Simulation summary

Q: What does LDA give for In2Al2N3As (Pmm2)?
A: The density of electronic states g(E) within roughly 0.2 eV on either side of the Fermi level is 0.118 states/eV per atom.

Task: estimate the GGA-PBEsol result for Co4Ni (Immm) (-1.2% biaxial strain in the (100) plane).
Answer: density of electronic states g(E) within roughly 0.2 eV on either side of the Fermi level 1.074 states/eV per atom, electron spin polarization in an energy window around E$_F$ -71.58 %, maximum atom-resolved spin moment 1.666 Bohr magnetons, E(ε) − E(0) 4.395 meV atom⁻¹ and average in-plane normal stress (+ tensile, − compressive) -5.926 GPa

Q: What does AM05 give for MoNi4 (I4/m) (+3% biaxial strain in the (001) plane, other dimensions held)?
A: The density of electronic states g(E) within roughly 0.2 eV on either side of the Fermi level is 1.091 states/eV per atom.

Q: What does r²SCAN give for orthorhombic NVW (Imma)?
A: The density of electronic states g(E) within roughly 0.2 eV on either side of the Fermi level is 0.430 states/eV per atom, the orientationally averaged unscreened plasma frequency is 3.566 eV and the (ρλ)_avg over directions is 15.89 10⁻¹⁶ Ω m².

Task: estimate the MS-PBEl result for orthorhombic NiPdSi$_2$ (Pmn2$_1$) (lattice fixed to that of CoNiSi$_2$).
Answer: density of electronic states g(E) within roughly 0.2 eV on either side of the Fermi level 0.258 states/eV per atom

Q: What does LDA give for tetragonal GeZn$_2$Zr (P4/mmm)?
A: The density of electronic states g(E) within roughly 0.2 eV on either side of the Fermi level is 0.293 states/eV per atom and the average band velocity magnitude at E$_F$ is 7.756 10⁵ m/s.

Q: What does r²SCAN give for monoclinic CN$_2$NbTa$_2$ (Pm) (shear strain of +3% between the [100] and [010] directions)?
A: The density of electronic states g(E) within roughly 0.2 eV on either side of the Fermi level is 0.214 states/eV per atom, the E(ε) − E(0) is 4.902 meV atom⁻¹ and the shearing stress (τ) is 4.485 GPa.

Q: What does GGA-PBEsol give for Sb4AlNAs4 (I-4) (+1% uniaxial strain along [110])?
A: The density of electronic states g(E) within roughly 0.2 eV on either side of the Fermi level is 0.197 states/eV per atom, the E(ε) − E(0) is 0.216 meV atom⁻¹ and the axial stress under uniaxial loading (tensile positive) is 0.320 GPa.